Relaxed structures from a DFT study of Zn on Hf's site near the interface of amorphous HfO2 on amorphous In3GaZn2O8

They can include metastable forms and reference structures, such as a clean host or a free molecule. Learned potentials proposed many of the starting structures, and made any amorphous part.

A periodic cell (Ga10Hf39In30O160Zn21), relaxed in r2SCAN:
260
Lattice="11 0 0 0 11 0 0 0 26.6804" pbc="T T T"
O 4.377 5.739 0.336
In 1.733 9.245 0.277
O 5.083 -0.001 0.504
Ga 0.836 4.078 0.744
O 3.488 8.257 0.722
In 9.623 1.832 0.949
O 10.508 5.388 0.915
Zn 5.079 1.86 1.093
O 0.411 7.775 1.124
O 7.016 5.283 1.414
Zn 6.9 7.367 1.425
O 7.423 9.672 1.481
O 8.848 7.337 1.559
In 9.61 9.386 1.795
O 0.583 2.606 1.909
O 0.695 10.207 1.9
In 1.876 0.95 1.99
O 1.945 5.051 1.974
In 4.868 9.503 1.957
In 3.659 6.503 2.11
Zn 7.228 0.411 2.332
In 8.886 5.265 2.347
O 3.572 2.152 2.417
Ga 0.735 6.45 2.412
O 9.24 0.408 2.476
O 6.44 2.273 2.501
Zn 5.929 4.117 2.458
O 9.147 3.199 2.753
O 5.39 7.604 2.756
O 3.123 10.401 2.924
Zn 3.03 3.792 3.296
O 2.117 7.341 3.29
O 4.599 5.018 3.463
O 5.768 10.704 3.543
O 10.499 5.933 3.668
In 1.527 9.247 3.708
Zn 4.224 0.848 3.84
O 10.251 9.083 3.884
Zn 7.757 2.46 3.969
In 10.989 3.373 3.987
O 7.873 5.626 4.231
O 0.685 1.268 4.257
In 9.936 0.121 4.521
In 5.756 6.584 4.67
In 9.231 7.375 4.691
O 1.848 3.953 4.778
O 7.991 0.695 4.919
O 7.273 8.1 4.868
In 6.619 9.941 5.325
O 3.478 1.349 5.485
O 9.764 3.648 5.625
O 7.022 3.112 5.664
O 3.822 6.925 5.669
O 1.83 9.306 5.758
Ga 8.061 4.663 5.855
In 1.52 1.166 6.236
In 2.59 5.276 6.214
O 4.726 9.719 6.33
O 6.3 5.526 6.375
O 10.642 0.05 6.52
Ga 3.337 8.477 6.529
O 9.881 7.964 6.562
Ga 4.237 0.422 6.907
In 7.607 1.441 6.932
Zn 5.475 3.61 6.883
Zn 0.311 9.185 6.993
O 7.449 10.37 7.191
O 5.549 1.589 7.399
O 8.816 5.343 7.421
O 0.979 5.549 7.442
O 3.8 4.259 7.506
In 10.549 3.992 7.658
O 2.703 0.309 7.886
O 0.826 2.275 7.915
Ga 9.126 7.075 7.948
O 9.05 2.329 8.061
Zn 6.332 6.085 8.192
O 2.807 8.111 8.26
In 10.283 0.59 8.569
O 7.514 7.574 8.745
O 6.306 4.095 8.803
O 0.478 9.779 8.869
Zn 1.437 6.734 8.954
In 7.006 9.691 9.079
O 10.406 7.041 9.284
Zn 5.4 1.347 9.408
Zn 2.089 1.981 9.362
In 2.611 9.821 9.521
In 4.281 4.494 9.57
O 4.952 10.414 9.555
O 7.265 1.205 9.712
In 7.99 3.342 9.733
O 9.031 10.046 9.71
O 9.982 4.253 9.772
O 5.234 6.466 9.825
O 3.959 2.465 9.865
O 2.598 5.66 10.211
Ga 10.491 8.816 10.266
O 10.383 1.24 10.522
O 2.287 0.487 10.725
O 1.345 8.037 10.732
Ga 9.768 5.924 10.78
In 6.966 7.106 11.04
O 7.948 5.286 11.142
In 3.679 7.234 11.091
O 1.61 2.978 11.19
O 6.625 9.141 11.152
In 8.508 0.543 11.263
O 9.14 7.678 11.321
Ga 5.13 10.177 11.523
In 10.552 3.072 11.604
O 3.544 9.208 11.582
Zn 0.735 0.418 11.832
O 8.439 2.696 11.78
In 3.535 1.953 11.908
O 10.771 9.732 12.034
O 4.004 4.1 12.053
In 1.951 4.836 12.097
O 5.426 0.922 12.224
O 10.808 5.22 12.154
O 5.314 6.775 12.519
Zn 7.872 4.237 12.794
In 1.28 8.359 12.83
In 9.148 8.761 13.14
O 8.063 10.675 13.065
O 10.814 1.543 13.167
O 2.61 6.63 13.164
Ga 4.872 5.131 13.262
O 2.601 1.025 13.555
O 5.175 9.9 13.692
O 6.307 4.152 13.815
O 7.593 7.657 13.893
Zn 5.748 8.083 13.932
O 1.291 4.01 13.977
O 10.704 7.629 13.964
Hf 6.361 0.437 14.194
Zn 0.2 5.746 14.264
Zn 3.341 10.393 14.301
O 8.95 4.224 14.482
Hf 1.219 2.17 14.609
Zn 9.832 0.651 14.678
O 2.276 8.769 14.701
O 4.208 5.252 15.005
O 5.185 1.918 15.107
O 9.477 5.396 15.244
Hf 3.091 6.961 15.33
O 0.413 10.751 15.342
O 8.084 0.568 15.375
Zn 7.936 6.693 15.446
O 10.558 2.29 15.744
O 4.881 7.944 15.682
Hf 5.745 3.89 15.79
O 1.394 6.071 15.942
O 2.481 2.332 16.207
O 5.915 10.764 16.2
O 3.12 10.695 16.281
O 6.734 5.511 16.425
O 7.392 2.821 16.496
Hf 9.289 3.626 16.477
Hf 1.369 9.712 16.631
Hf 4.311 1.18 16.848
O 7.67 7.944 16.991
Hf 5.804 8.917 17.191
Hf 7.731 0.879 17.311
O 4.563 3.424 17.368
O 2.598 7.827 17.39
O 10.791 8.181 17.386
O 0.192 4.217 17.548
O 9.452 10.698 17.67
Hf 0.916 6.522 17.847
Hf 2.056 3.327 17.865
O 8.759 4.811 18.065
O 9.249 2.143 18.188
O 5.906 1.26 18.328
Hf 9.055 8.79 18.327
Hf 7.099 6.013 18.36
O 1.27 10.693 18.449
O 5.369 7.4 18.485
O 4.505 9.9 18.526
O 7.22 10.003 18.529
O 3.339 1.854 18.673
O 2.279 5.138 18.823
O 0.876 2.196 19.08
Hf 10.496 0.593 19.191
O 6.044 4.757 19.332
Hf 5.215 2.981 19.446
Hf 10.121 3.741 19.406
Hf 3.665 8.154 19.409
O 8.368 7.208 19.496
O 10.742 5.876 19.558
O 1.529 7.678 19.745
O 10.048 9.465 19.975
Hf 5.917 10.72 20.038
Hf 2.494 0.67 20.096
O 6.82 2.385 20.488
O 8.692 4.522 20.638
O 4.505 1.04 20.733
O 9.827 1.977 20.662
Hf 1.568 5.744 20.731
O 3.655 6.595 20.729
O 2.713 9.708 20.734
O 5.096 9.059 20.927
O 0.619 0.196 20.989
O 0.482 3.992 21.073
Hf 9.323 6.344 21.14
O 4.293 3.698 21.15
Hf 0.706 9.076 21.197
O 7.354 10.654 21.386
O 2.285 1.928 21.718
Hf 7.524 3.454 21.942
O 0.136 6.979 21.91
Hf 0.287 2.128 22.088
O 8.055 7.605 22.094
Hf 4.438 5.486 22.261
O 6.448 5.18 22.376
O 2.287 5.616 22.605
Hf 3.919 9.129 22.607
Hf 4.149 2.145 22.652
Hf 8.22 9.518 22.666
O 1.978 8.565 22.83
O 10.241 9.399 22.788
O 8.899 5.349 23.041
O 4.196 0.03 23.115
O 6.209 2.35 23.217
O 8.934 2.593 23.234
O 4.834 7.367 23.292
O 4.064 4.036 23.649
O 0.605 0.666 23.721
O 0.45 3.243 23.816
Hf 7.288 6.574 23.797
Hf 1.367 6.879 23.861
O 8.632 10.912 24.24
O 7.291 8.637 24.269
Hf 9.742 4.207 24.531
Hf 7.541 1.693 24.644
O 3.212 1.825 24.557
Hf 10.517 10.243 24.697
O 6.143 0.187 24.907
O 10.952 5.899 24.917
O 3.766 9.194 24.858
O 5.78 5.784 24.994
O 2.821 6.311 25.084
O 0.595 8.5 25.247
Hf 4.134 0.117 25.264
Hf 1.181 1.89 25.267
O 8.044 3.506 25.438
O 8.435 6.236 25.465
Hf 3.867 4.312 25.616
Hf 4.517 7.378 25.595
Hf 7.289 9.902 26.086
O 10.853 0.562 26.199
O 10.599 3.122 26.195
O 9.294 9.147 26.216
O 2.174 3.503 26.285
Zn 6.768 4.656 26.298
O 5.294 3.137 26.362
Hf 10.035 7.107 26.362
O 2.394 0.3 26.511
O 7.947 0.967 26.609
O 6.061 8.29 26.568

A periodic cell (Ga10Hf39In30O160Zn21, charge +1, net moment 1 μB), relaxed in r2SCAN:
260
Lattice="11 0 0 0 11 0 0 0 26.6804" pbc="T T T"
O 4.347 5.731 0.325
In 1.721 9.237 0.255
O 5.056 0.011 0.515
Ga 0.841 4.072 0.741
O 3.472 8.254 0.726
In 9.631 1.821 0.947
O 10.51 5.384 0.919
Zn 5.051 1.876 1.075
O 0.397 7.779 1.127
O 7.007 5.293 1.422
Zn 6.902 7.381 1.412
O 7.416 9.639 1.468
O 8.848 7.328 1.585
In 9.612 9.382 1.785
O 0.583 2.6 1.915
O 0.702 10.209 1.9
In 1.892 0.945 1.968
O 1.939 5.044 1.986
In 4.865 9.502 1.952
In 3.654 6.504 2.103
Zn 7.209 0.425 2.21
In 8.88 5.255 2.345
O 3.569 2.158 2.422
Zn 5.908 4.119 2.433
Ga 0.724 6.446 2.407
O 9.222 0.402 2.481
O 6.418 2.276 2.51
O 9.143 3.195 2.789
O 5.39 7.604 2.76
O 3.135 10.409 2.936
Zn 3.025 3.797 3.292
O 2.108 7.329 3.303
O 4.601 5.02 3.477
O 5.802 10.712 3.528
O 10.494 5.919 3.673
In 1.536 9.245 3.693
Zn 4.25 0.852 3.831
O 10.254 9.091 3.885
Zn 7.73 2.413 3.962
In 0.005 3.373 3.98
O 0.696 1.274 4.266
O 7.874 5.624 4.258
In 9.949 0.126 4.515
In 5.768 6.577 4.657
In 9.238 7.386 4.673
O 1.861 3.957 4.797
O 7.274 8.081 4.946
O 8.014 0.706 4.967
In 6.641 9.956 5.317
O 3.524 1.373 5.491
O 7.075 3.11 5.711
O 9.813 3.647 5.657
O 3.851 6.936 5.675
Ga 8.139 4.646 5.845
O 1.855 9.343 5.75
In 1.556 1.138 6.219
In 2.634 5.283 6.2
O 4.749 9.742 6.33
O 6.283 5.485 6.399
O 10.658 0.052 6.533
O 9.933 7.943 6.548
Ga 3.358 8.5 6.514
Ga 4.29 0.451 6.909
Zn 5.546 3.62 6.888
In 7.68 1.435 6.982
Zn 0.335 9.191 6.989
O 7.44 10.379 7.22
O 5.596 1.636 7.422
O 8.832 5.342 7.425
O 3.877 4.27 7.504
O 1.064 5.516 7.502
In 10.588 3.978 7.684
O 2.759 0.318 7.894
O 0.877 2.266 7.91
Ga 9.169 7.074 7.936
O 9.111 2.325 8.126
Zn 6.381 6.09 8.213
O 2.82 8.102 8.241
In 10.368 0.602 8.597
O 7.563 7.568 8.75
O 6.353 4.114 8.826
O 0.525 9.773 8.877
Zn 1.478 6.725 9.009
In 7.067 9.679 9.114
Zn 2.159 1.965 9.333
O 10.442 7.044 9.275
Zn 5.469 1.348 9.444
In 2.683 9.802 9.5
In 4.333 4.494 9.606
O 5.037 10.425 9.566
O 9.081 10.095 9.745
O 7.324 1.284 9.79
In 8.024 3.394 9.817
O 10.036 4.265 9.78
O 4.01 2.461 9.864
O 5.282 6.462 9.851
O 2.649 5.657 10.251
Ga 10.529 8.838 10.277
O 10.519 1.22 10.583
O 2.322 0.474 10.685
O 1.328 7.989 10.744
Ga 9.822 5.943 10.783
In 7.011 7.083 11.065
O 1.691 2.969 11.18
O 8.031 5.291 11.209
In 3.741 7.203 11.172
O 6.688 9.127 11.181
In 8.592 0.605 11.312
O 9.192 7.707 11.318
O 3.574 9.197 11.494
In 10.649 3.102 11.608
Ga 5.175 10.146 11.553
O 8.558 2.748 11.844
Zn 0.873 0.425 11.916
In 3.575 1.955 11.912
O 4.088 4.094 12.07
O 10.909 5.254 12.122
O 10.854 9.728 12.08
O 5.422 0.914 12.238
In 2.034 4.805 12.176
O 5.399 6.77 12.554
In 1.198 8.219 12.867
Zn 8.127 4.293 12.993
O 2.657 6.634 13.147
In 9.124 8.772 13.143
O 8.129 10.714 13.101
O 10.75 1.457 13.15
Ga 5.01 5.104 13.273
O 2.47 0.892 13.424
O 5.186 9.856 13.642
O 6.427 4.116 13.832
O 1.252 3.826 13.901
O 10.602 7.533 14
O 7.662 7.663 14.032
Zn 5.822 8.041 14.034
Hf 6.323 0.441 14.23
Zn 10.986 5.575 14.261
Zn 3.341 10.303 14.284
O 9.168 4.803 14.56
Zn 9.718 0.605 14.652
Hf 1.173 2.015 14.674
O 2.193 8.742 14.691
O 4.262 5.269 14.982
O 5.174 1.946 15.088
O 8.014 0.51 15.427
Hf 3.052 6.94 15.351
O 0.423 10.911 15.361
O 10.348 2.377 15.534
Zn 8.309 6.643 15.486
O 4.812 7.975 15.682
Hf 5.791 3.927 15.801
O 1.341 5.969 15.832
O 5.79 10.756 16.14
O 2.428 2.334 16.205
O 3.087 10.726 16.217
O 7.485 2.888 16.424
Hf 9.302 3.89 16.389
O 6.828 5.531 16.394
Hf 1.341 9.722 16.637
Hf 4.303 1.191 16.833
O 9.706 6.02 16.782
O 7.585 8.012 17
Hf 5.763 8.967 17.17
O 4.558 3.431 17.337
O 2.507 7.827 17.316
Hf 7.783 0.973 17.352
O 10.819 8.346 17.36
O 0.144 4.038 17.531
Hf 0.624 6.449 17.67
O 9.461 10.713 17.651
Hf 2.057 3.318 17.891
O 9.252 2.113 18.248
O 8.64 4.701 18.194
O 5.922 1.3 18.282
Hf 6.992 6.136 18.312
Hf 9.023 8.814 18.277
O 5.296 7.415 18.441
O 1.293 10.683 18.448
O 4.451 9.928 18.515
O 7.204 10.064 18.512
O 3.354 1.856 18.661
O 2.161 5.173 18.719
O 0.907 2.15 19.125
Hf 10.494 0.547 19.219
O 6.028 4.79 19.273
Hf 3.546 8.157 19.336
Hf 5.227 2.997 19.427
Hf 10.133 3.655 19.447
O 10.68 5.813 19.518
O 8.347 7.205 19.462
O 1.44 7.699 19.725
O 10.003 9.491 19.961
Hf 5.902 10.698 20.04
Hf 2.504 0.652 20.077
O 6.813 2.424 20.491
Hf 1.522 5.768 20.645
O 3.605 6.59 20.64
O 4.513 1.038 20.718
O 9.841 1.926 20.701
O 8.717 4.459 20.684
O 2.703 9.677 20.714
O 5.087 9.052 20.911
O 0.64 0.164 20.998
O 4.273 3.697 21.111
O 0.504 3.966 21.06
Hf 9.277 6.32 21.107
Hf 0.674 9.058 21.182
O 7.331 10.665 21.396
O 2.3 1.903 21.712
O 0.077 6.96 21.874
Hf 7.497 3.464 21.979
Hf 0.322 2.11 22.09
O 8.03 7.596 22.081
Hf 4.39 5.493 22.199
O 6.407 5.188 22.354
O 2.258 5.628 22.536
Hf 4.148 2.141 22.637
Hf 3.897 9.121 22.574
Hf 8.197 9.51 22.659
O 1.949 8.548 22.809
O 10.212 9.394 22.787
O 4.184 0.021 23.106
O 8.848 5.327 23.054
O 6.191 2.348 23.245
O 8.898 2.585 23.271
O 4.792 7.355 23.264
O 4.038 4.047 23.608
O 0.612 0.649 23.727
O 0.437 3.228 23.817
Hf 7.26 6.565 23.784
Hf 1.346 6.856 23.822
O 7.266 8.624 24.26
O 8.607 10.897 24.263
Hf 9.725 4.186 24.531
O 3.218 1.832 24.554
Hf 7.52 1.692 24.671
Hf 10.505 10.232 24.686
O 6.13 0.173 24.92
O 10.928 5.889 24.9
O 3.736 9.186 24.854
O 5.757 5.78 24.987
O 2.799 6.292 25.053
Hf 4.123 0.108 25.25
O 0.579 8.484 25.238
Hf 1.177 1.881 25.269
O 8.05 3.491 25.489
O 8.408 6.244 25.477
Hf 3.864 4.302 25.583
Hf 4.485 7.37 25.579
Hf 7.284 9.871 26.062
O 10.837 0.554 26.198
O 10.604 3.116 26.201
O 9.288 9.13 26.216
O 5.3 3.143 26.349
O 2.177 3.494 26.286
Zn 6.769 4.679 26.293
Hf 10.029 7.094 26.35
O 2.382 0.3 26.504
O 6.035 8.283 26.557
O 7.92 0.949 26.654

A periodic cell (Ga10Hf39In30O160Zn21, charge +2), relaxed in r2SCAN:
260
Lattice="11 0 0 0 11 0 0 0 26.6804" pbc="T T T"
O 4.367 5.732 0.32
In 1.729 9.239 0.264
O 5.077 0.005 0.509
Ga 0.841 4.074 0.742
O 3.483 8.252 0.717
In 9.632 1.821 0.945
O 10.511 5.384 0.909
Zn 5.047 1.871 1.077
O 0.396 7.779 1.124
O 7.016 5.291 1.407
Zn 6.905 7.379 1.426
O 7.43 9.638 1.472
O 8.847 7.325 1.562
In 9.629 9.374 1.782
O 0.581 2.603 1.912
O 0.707 10.208 1.904
In 1.886 0.95 1.985
O 1.942 5.045 1.983
In 4.856 9.499 1.951
In 3.662 6.499 2.098
Zn 7.21 0.421 2.209
In 8.885 5.252 2.342
O 3.571 2.158 2.426
Zn 5.918 4.116 2.425
Ga 0.733 6.449 2.409
O 9.22 0.393 2.469
O 6.43 2.269 2.495
O 9.143 3.191 2.778
O 5.394 7.604 2.758
O 3.136 10.409 2.937
Zn 3.028 3.8 3.302
O 2.119 7.336 3.291
O 4.609 5.015 3.465
O 5.802 10.71 3.519
O 10.498 5.921 3.667
In 1.539 9.245 3.704
Zn 4.252 0.852 3.832
O 10.257 9.083 3.882
Zn 7.733 2.42 3.959
In -0.001 3.375 3.983
O 7.878 5.622 4.247
O 0.693 1.27 4.256
In 9.946 0.12 4.51
In 5.767 6.571 4.662
In 9.237 7.38 4.68
O 1.857 3.952 4.803
O 7.273 8.082 4.929
O 8.009 0.698 4.95
In 6.639 9.95 5.319
O 3.516 1.361 5.491
O 7.056 3.105 5.691
O 9.796 3.638 5.653
O 3.844 6.919 5.679
Ga 8.113 4.649 5.847
O 1.857 9.332 5.758
In 1.547 1.154 6.216
In 2.622 5.271 6.223
O 4.745 9.733 6.336
O 6.295 5.488 6.394
O 10.661 0.049 6.524
Ga 3.358 8.484 6.517
O 9.923 7.943 6.554
Ga 4.28 0.442 6.91
Zn 5.527 3.614 6.888
In 7.664 1.44 6.957
Zn 0.333 9.184 6.988
O 7.443 10.38 7.219
O 5.589 1.618 7.425
O 8.831 5.333 7.424
O 3.855 4.251 7.516
O 1.045 5.518 7.518
In 10.567 3.972 7.684
O 2.749 0.328 7.907
O 0.866 2.268 7.91
Ga 9.157 7.064 7.935
O 9.083 2.321 8.121
Zn 6.367 6.078 8.208
O 2.815 8.095 8.248
In 10.336 0.588 8.576
O 6.344 4.106 8.833
O 7.552 7.555 8.754
O 0.513 9.765 8.878
Zn 1.458 6.72 9.02
In 7.054 9.66 9.105
Zn 2.158 1.944 9.325
O 10.424 7.032 9.284
Zn 5.465 1.34 9.435
In 2.67 9.793 9.503
In 4.322 4.482 9.6
O 5.036 10.415 9.574
O 9.062 10.071 9.743
O 7.316 1.283 9.812
In 8.007 3.384 9.839
O 10.014 4.253 9.788
O 4.008 2.448 9.873
O 5.271 6.455 9.851
O 2.636 5.643 10.26
Ga 10.507 8.819 10.264
O 10.476 1.215 10.539
O 2.321 0.47 10.692
O 1.327 7.972 10.73
Ga 9.803 5.92 10.794
In 6.995 7.069 11.066
O 1.689 2.959 11.168
O 8.013 5.274 11.237
In 3.73 7.199 11.162
O 6.691 9.12 11.19
In 8.588 0.584 11.315
O 9.176 7.68 11.324
O 3.567 9.193 11.505
In 10.64 3.063 11.592
Ga 5.176 10.138 11.556
Zn 0.834 0.375 11.865
In 3.578 1.939 11.916
O 8.547 2.737 11.886
O 4.083 4.077 12.089
O 10.889 5.223 12.137
O 10.839 9.691 12.061
O 5.447 0.913 12.24
In 2.026 4.788 12.175
O 5.371 6.764 12.555
In 1.199 8.215 12.857
Zn 8.135 4.291 13.026
O 10.799 1.438 13.112
O 8.162 10.701 13.13
O 2.631 6.62 13.158
In 9.111 8.735 13.15
Ga 4.998 5.098 13.284
O 2.554 0.909 13.471
O 5.194 9.86 13.638
O 1.255 3.835 13.924
O 6.442 4.178 13.895
O 10.604 7.524 13.998
O 7.63 7.639 14.024
Zn 5.792 8.042 14.025
Hf 6.321 0.462 14.222
Zn 10.991 5.575 14.243
Zn 3.348 10.287 14.28
Zn 9.709 0.589 14.585
Hf 1.184 1.988 14.638
O 9.157 4.859 14.65
O 2.186 8.735 14.687
O 4.225 5.257 14.989
O 5.191 1.966 15.122
Hf 3.027 6.929 15.348
O 0.405 10.878 15.336
O 8.003 0.602 15.421
O 10.371 2.328 15.523
Zn 8.142 6.552 15.479
O 4.785 7.971 15.684
Hf 5.755 3.945 15.843
O 1.279 6.01 15.862
O 5.783 10.753 16.115
O 2.425 2.298 16.204
O 3.083 10.691 16.223
Hf 9.375 3.767 16.37
O 7.489 2.961 16.474
O 6.711 5.586 16.468
Hf 1.32 9.722 16.622
Hf 4.277 1.172 16.828
O 7.568 8.034 16.989
O 9.528 5.936 17.094
Hf 5.742 8.996 17.149
O 2.498 7.816 17.331
O 10.79 8.313 17.342
Hf 7.782 1.011 17.352
O 4.482 3.478 17.364
O 0.193 4.077 17.531
O 9.449 10.754 17.664
Hf 0.72 6.489 17.752
Hf 2.118 3.333 17.871
O 8.821 5.018 18.023
O 9.266 2.208 18.211
O 5.913 1.323 18.251
Hf 9.011 8.834 18.274
Hf 6.91 6.219 18.363
O 1.279 10.695 18.437
O 5.278 7.452 18.464
O 4.448 9.956 18.508
O 7.194 10.088 18.5
O 3.361 1.841 18.656
O 2.199 5.187 18.75
O 0.933 2.178 19.119
Hf 10.509 0.571 19.211
O 6.086 4.758 19.264
Hf 5.226 2.988 19.436
Hf 10.229 3.684 19.448
Hf 3.545 8.198 19.371
O 10.723 5.829 19.541
O 8.337 7.245 19.473
O 1.452 7.705 19.718
O 10.018 9.504 19.945
Hf 5.911 10.718 20.04
Hf 2.503 0.672 20.088
O 6.823 2.389 20.472
O 8.69 4.478 20.541
O 4.515 1.055 20.717
O 9.855 1.961 20.682
Hf 1.555 5.78 20.683
O 3.618 6.62 20.669
O 2.693 9.697 20.718
O 5.077 9.071 20.899
O 0.632 0.18 20.996
O 4.277 3.711 21.107
O 0.518 3.978 21.079
Hf 9.29 6.313 21.096
Hf 0.668 9.073 21.19
O 7.335 10.649 21.395
O 2.301 1.913 21.723
Hf 7.551 3.455 21.933
O 0.094 6.965 21.876
Hf 0.317 2.105 22.11
O 8.057 7.587 22.084
Hf 4.417 5.497 22.217
O 6.434 5.173 22.332
Hf 4.16 2.15 22.642
O 2.281 5.628 22.561
Hf 3.906 9.126 22.586
Hf 8.204 9.503 22.664
O 1.96 8.555 22.807
O 10.223 9.398 22.783
O 8.873 5.28 22.984
O 4.188 0.03 23.103
O 6.222 2.354 23.206
O 8.932 2.571 23.245
O 4.819 7.358 23.258
O 4.066 4.048 23.615
O 0.617 0.651 23.728
O 0.456 3.232 23.822
Hf 7.278 6.548 23.768
Hf 1.364 6.867 23.836
O 7.272 8.611 24.259
O 8.616 10.889 24.258
Hf 9.736 4.193 24.527
Hf 7.532 1.688 24.643
O 3.229 1.838 24.556
Hf 10.514 10.23 24.693
O 3.761 9.186 24.844
O 6.138 0.177 24.904
O 10.949 5.886 24.894
O 5.778 5.782 24.979
O 2.819 6.301 25.06
O 0.591 8.484 25.239
Hf 4.132 0.111 25.25
Hf 1.186 1.882 25.275
O 8.448 6.205 25.425
O 8.049 3.486 25.456
Hf 3.864 4.304 25.589
Hf 4.51 7.371 25.578
Hf 7.29 9.876 26.055
O 10.847 0.549 26.2
O 10.602 3.113 26.194
O 9.292 9.124 26.208
O 2.178 3.497 26.288
Zn 6.769 4.66 26.286
Hf 10.04 7.09 26.342
O 5.299 3.144 26.354
O 2.393 0.298 26.505
O 7.927 0.944 26.641
O 6.053 8.285 26.566
